{"compound": "ZnTe", "space_group": "F-43m", "system": "(110) surface, 10.7 Å film", "method": "LDA+U", "remark": "doubtful: it includes the strain energy of another functional's geometry", "surface formation energy [J/m^2]": 0.46, "experiment": "surface energy 0.56 J/m² ((110) face, fracture energy, fracture experiments)"}
{"compound": "GeSiO4(110) surface", "space_group": "C222_1", "system": "slab thickness = 5.0 Å", "method": "PBEsol", "surface formation energy [J/m^2]": 0.61}
{"compound": "Hf6CN5(100) surface", "space_group": "C2/m", "system": "slab thickness = 6.8 Å", "method": "AM05", "remark": "doubtful: it includes the strain energy of another functional's geometry", "surface formation energy [J/m^2]": 1.58}
{"compound": "TaAs (tantalum arsenide)", "space_group": "I4_1md", "system": "(100) facet, slab thickness = 6.9 Å", "method": "PBEsol", "remark": "doubtful: it includes the strain energy of another functional's geometry", "surface formation energy [J/m^2]": 2.49}
{"compound": "Mg2AsI(11-20) surface", "space_group": "R3m", "system": "slab thickness = 6.7 Å", "method": "PBE+D3", "remark": "doubtful: it includes the strain energy of another functional's geometry", "surface formation energy [J/m^2]": 0.45}
{"compound": "rock-salt scandium nitride(001) surface", "system": "slab thickness = 11.2 Å", "method": "PBE", "remark": "doubtful: it includes the strain energy of another functional's geometry", "surface formation energy [J/m^2]": 1.21}
{"compound": "ScAlO3 perovskite", "space_group": "Pnma", "system": "(001) surface, 7.5 Å film", "method": "LDA", "remark": "doubtful: it includes the strain energy of another functional's geometry", "surface formation energy [J/m^2]": 2.24}
{"compound": "CoAl (cobalt aluminide)", "space_group": "R-3m", "system": "(10-10) facet, slab thickness = 3.9 Å", "method": "PBE", "remark": "doubtful: it includes the strain energy of another functional's geometry", "surface formation energy [J/m^2]": 1.90}
{"compound": "TiW5", "space_group": "Cmmm", "system": "(010) surface, 6.7 Å film", "method": "PBE", "surface formation energy [J/m^2]": 3.28}
{"compound": "ZnSrPF(100) surface", "space_group": "P4/nmm", "system": "slab thickness = 4.0 Å", "method": "PBE", "surface formation energy [J/m^2]": 0.60}
{"compound": "Al6CuRu2(100) surface", "space_group": "C2/m", "system": "slab thickness = 8.4 Å", "method": "PBEsol", "surface formation energy [J/m^2]": 1.72}
{"compound": "Ga3PAs2", "space_group": "P63mc", "system": "(10-10) surface, 10.2 Å film", "method": "PET-OMat-S+D3(BJ) (machine-learned potential)", "surface formation energy [J/m^2]": 0.76}
{"compound": "HfTiO4 (hafnium titanate)", "space_group": "P2_1", "system": "(100) facet, slab thickness = 4.9 Å", "method": "PBEsol", "surface formation energy [J/m^2]": 1.32}
{"compound": "MoC (molybdenum monocarbide)", "space_group": "P6_3/mmc", "system": "(10-10) facet, slab thickness = 10.0 Å", "method": "PET-OMat-S (machine-learned potential)", "surface formation energy [J/m^2]": 2.13}
{"compound": "AlGaInBSb4(010) surface", "space_group": "Cm", "system": "slab thickness = 4.3 Å", "method": "LDA", "remark": "doubtful: it includes the strain energy of another functional's geometry", "surface formation energy [J/m^2]": 0.43}
{"compound": "PbInTe2(110) surface", "space_group": "P4/mmm", "system": "slab thickness = 6.3 Å", "method": "LDA", "remark": "doubtful: it includes the strain energy of another functional's geometry", "surface formation energy [J/m^2]": 0.28}
{"compound": "PdSeS(001) surface", "space_group": "P2_1/c", "system": "slab thickness = 5.7 Å", "method": "PBEsol", "surface formation energy [J/m^2]": 0.69}
{"compound": "β-molybdenum disilicide(0001) surface", "system": "slab thickness = 11.0 Å", "method": "PBEsol", "surface formation energy [J/m^2]": 2.27}
{"compound": "CuO (cupric oxide)", "space_group": "P4_2/mmc", "system": "(101) facet, slab thickness = 5.1 Å", "method": "LDA", "remark": "doubtful: it includes the strain energy of another functional's geometry", "surface formation energy [J/m^2]": 0.87}
{"compound": "Ni2AsBi(11-20) surface", "space_group": "P-6m2", "system": "slab thickness = 5.7 Å", "method": "PET-OMat-S (machine-learned potential)", "surface formation energy [J/m^2]": 0.78}
{"compound": "Co", "space_group": "Fm-3m", "system": "(110) surface, 8.7 Å film", "method": "PET-OMat-S (machine-learned potential)", "surface formation energy [J/m^2]": 2.50, "experiment": "Co (Fm-3m): mean surface energy 2.282 J/m² (high temperature, near melting point)"}
{"compound": "ZnMgO2(11-20) surface", "space_group": "P3m1", "system": "slab thickness = 8.2 Å", "method": "SevenNet-0 (machine-learned potential)", "surface formation energy [J/m^2]": 1.13}
{"compound": "Al12W(001) surface", "space_group": "Im-3", "system": "slab thickness = 3.8 Å", "method": "PET-OMat-S (machine-learned potential)", "surface formation energy [J/m^2]": 1.23}
{"compound": "wurtzite CdTe", "space_group": "P63mc", "system": "(10-10) surface, 11.9 Å film", "method": "r2SCAN", "surface formation energy [J/m^2]": 0.24}